Calculated properties

Compound; System; Functional; Remark; Result
step TiF4* + H* → TiF3* + HF* on the Al-terminated γ-TiAl(110) surface; -; rev-vdW-DF2; this method puts whole depositions too far uphill; reaction energy (each species adsorbed separately) 2.63 eV
bare TiN(100) slab; "tetrakis(dimethylamido)molybdenum adsorbed on a full inhibitor layer of aniline (bound by aniline → C6H6N* + ½ H2; 4.5 per nm²), less one molecule per cell,, simulation cell cross-section 1.78 nm²"; transition-state theory on r2SCAN+rVV10; "not checked against measurements; with estimated vibrations"; "Arrhenius activation energy of molecular desorption (250 °C) 0.65 eV; log10 of the prefactor of molecular desorption in s⁻¹ (250 °C) 18.6; log10 of the rate constant of molecular desorption in s⁻¹ (150 °C) 10.8; log10 of the rate constant of molecular desorption in s⁻¹ (250 °C) 12.4"
amorphous InGaZnO4 quenched at 270 K/ps; "Zn atom (bonded to 4 O; 2.86 Å from the defect) at an O vacancy (charge 0; the missing O was bonded to 2 In and 1 Ga; nearest metals Ga at 1.7 Å, In at 2.0 Å, In at 2.5 Å, Zn at 2.9 Å and In at 3.0 Å)"; r2SCAN meta-GGA; "such values missed their lab check; a learned potential made the glass"; "quadrupole coupling C_Q of ⁶⁷Zn 24.1 MHz; field-gradient asymmetry η 0.68"
p(2×2) asymmetric-dimer structure of clean Ge(100); reaction GeH4 → GeH3* + H*, simulation cell cross-section 1.28 nm²; HSE06-D3(BJ)//r2SCAN+rVV10; not checked against measurements; reaction energy (from the separated reactants to the adsorbed products) -1.51 eV
amorphous HfO2 with 6.7 OH per nm²; "(cyclopentadienyl)tris(dimethylamido)hafnium adsorbed on a full inhibitor layer of 3-hexyne (bound by hexyne + H* → C6H11*; 2.5 per nm²), less one molecule per cell,, 1.19 nm² cell"; rev-vdW-DF2//r2SCAN+rVV10; "not checked against measurements; one patch of a glass that a learned potential made"; molecular adsorption energy (negative if bound) -0.98 eV
HCl(ads) + O(ads) → OH(ads) + Cl(ads) on Al/Ni-terminated NiAl(110); -; harmonic transition-state theory on optB88-vdW//rev-vdW-DF2; the same calculation in rev-vdW-DF2 missed its lab check on barriers; log10 of the backward rate constant in s⁻¹ (300 °C, per site at unit coverages) 7.6
gas-phase dissociative ionization e⁻ + Si(NMe2)3(OH) → Si(NMe2)3⁺ + OH + 2 e⁻; -; r2SCAN-D4//ωB97X-D3(BJ); not checked against measurements; thermochemical threshold energy at 0 K 10.46 eV
β-Si3N4(0001) with 6.0 NH2/nm² and 6.0 NH/nm²; "band of the C-H stretch of CH3 bonded to N (the 3rd highest in wavenumber of 3 such; 3 modes per cell) at the reacting site after the step N-H* + SiMe2(NMe2)2 → N-SiMe(NMe2)2* + CH4, supercell cross-section 1.5 nm²"; r2SCAN+rVV10; "not checked against measurements; the product may have lower forms"; infrared intensity (per cell, field normal to the surface) 120 km/mol
Al2O3 on Si(001) with an interfacial SiO2 layer; "Al atom (bonded to 4 O at 1.75 to 1.87 Å; 0.7 Å into the amorphous Al2O3 from the SiO2/Al2O3 interface nearest the channel's lower face) in a stack"; HSE06 ΔSCF; "atoms' shifts narrowly missed their lab check; one small model of the interface; the frozen core made Al's shifts 12% off in test molecules"; core-level Al 2p binding-energy shift (relative to the mean line inside the amorphous Al2O3) 0.82 eV
HfO2 + 6.25 at.% Ni (cation basis), orthorhombic Pbca, antipolar, with 3.12% of O sites empty to balance the dopant charge; fully relaxed, single Hf30Ni2O62 SQS; r2SCAN meta-GGA; not checked against measurements; calculated band gap (counting any defect levels) 2.5 eV
prereaction adduct in the vapor-phase silylation GaF3 + SiH2Cl2 → Ga(SiHCl2)F2 + HF; in the singlet electronic state; ωB97X-D3(BJ); -; "Ga-F distance (bond that the reaction breaks) 1.77 Å; Ga-F Mayer bond order (bond that the reaction breaks) 0.87; H-Si distance (bond that the reaction breaks) 1.46 Å; H-Si Mayer bond order (bond that the reaction breaks) 0.95; Ga-Si distance (bond that the reaction forms) 3.38 Å; Ga-Si Mayer bond order (bond that the reaction forms) 0.00"
polar dissociation of an isolated AlH2(CF3) molecule by electron impact to isomerized AlH(CF3)⁺ and H⁻; -; r2SCAN-D4//ωB97X-D3(BJ); not checked against measurements; thermochemical threshold energy at 0 K 9.04 eV